Simulation summary

MgO4Y2 (space group P21/m) by r2SCAN meta-GGA -> magnetic moment 0.00 μB per atom
ClO3ScSr2 (space group P-421m) by r²SCAN+rVV10 -> magnetic moment 0.00 μB per atom
BLi2Rh2Zn2 (space group I4/mmm) by r2SCAN meta-GGA -> formation energy from the elements -0.28 eV atom⁻¹
NbV2Mn4Ga (space group I4/mmm) by r2SCAN meta-GGA -> calculated density 7.22 g cm⁻³, E_hull (compound itself excluded from the hull) 80 meV atom⁻¹, cohesive energy 4.11 eV atom⁻¹, DOS(EF) 0.44 per eV per atom
Cu2In2MnO6Zn (space group Pm) by r²SCAN+U -> compression modulus 136 GPa
FeF3 (iron trifluoride) (space group P41212) by r²SCAN+U -> calculated density 3.17 g cm⁻³, E_hull (compound itself excluded from the hull) 191 meV atom⁻¹; vs lab value: FeF3 (D0_12, R-3c): density = 3.52 g/cm³
AgNSZr (space group Pmmn) by r2SCAN meta-GGA -> magnetic moment 0.00 μB per atom
AlBeCu8Ga6Li7Sc8 (space group R3m) by DFT (PBEsol) -> calculated density 5.03 g cm⁻³, E_hull (compound itself excluded from the hull) 33 meV atom⁻¹, DOS(EF) 0.30 per eV per atom